TlCdAsTe3 (space group #156) by r2SCAN meta-GGA => density ρ 6.54 g cm⁻³, cohesive energy per atom 2.36 eV atom⁻¹
silicon dibromide (space group #62) by r²SCAN with independent particles and HSE06's gap => variation of the optical absorption onset with polarisation 2.09 eV
CaRe2Si2 (space group I4/mmm) by r²SCAN+rVV10 => cell volume per atom 17.1 Å3/atom
AgBiSbAs5P8 (space group #62), temperature: 300 by Boltzmann equation in r²SCAN (remark: relaxed again to an a axis 6% longer than its try's) => average phonon broadening relative to mode frequency at 300 K from the BTE with the r2SCAN functional 4.4 %
ZnSnTe5 (space group #82) by HSE06 hybrid DFT => calculated smallest direct band-gap energy Eg,dir 1.26 eV
Hf2TlS (space group #187) by r2SCAN meta-GGA => density ρ 12.32 g cm⁻³, E_compound − E_competing phases 77 meV atom⁻¹, cohesive energy per atom 5.24 eV atom⁻¹, D(EF) 0.46 per eV per atom
Sc2CrO6 (space group #15) by r2SCAN meta-GGA => calculated VBM–CBM gap 1.64 eV
LiAlSiS4 (space group I-4) by r²SCANh => calculated VBM–CBM gap 4.50 eV